* tetragonal GaCuMg2Sr in I4mm, fixed SrMg2AuGa cell: r2SCAN ρ0λ along c 11.42 10⁻¹⁶ Ω m²
* hexagonal IrBaTe in P-6m2: r2SCAN ρ0λ along c 76.30 10⁻¹⁶ Ω m²
* tetragonal Zn2RuZr in P4/mmm, fixed ZrRuAu2 cell: PBEsol ρ0λ along c 12.56 10⁻¹⁶ Ω m²
* tetragonal NiRhLaP2 in I-4m2: r2SCAN ρ0λ along c 9.825 10⁻¹⁶ Ω m²
* Au2In3Sb in R3m: r2SCAN ρ0λ along c 14.10 10⁻¹⁶ Ω m²
* tetragonal AgCuLaGe2 in I-4m2: r2SCAN ρ0λ along c 17.48 10⁻¹⁶ Ω m²
* hexagonal PtSrP in P6_3/mmc: PBEsol (remark: doubtful) ρ0λ along c 117.6 10⁻¹⁶ Ω m²
* trigonal TaTi3Ge2 in P-3m1: r2SCAN ρ0λ along c 9.789 10⁻¹⁶ Ω m²
* tetragonal Al3Ag2Ta in P4mm: PBEsol ρ0λ along c 18.54 10⁻¹⁶ Ω m²
* tetragonal Cu2Au2La in I4/mmm: r2SCAN ρ0λ along c 14.12 10⁻¹⁶ Ω m²
* AlB2-type TaB2 in P6/mmm: AM05 ρ0λ along c 5.397 10⁻¹⁶ Ω m²
* AgAl in I41/amd: PBEsol ρ0λ along c 9.129 10⁻¹⁶ Ω m²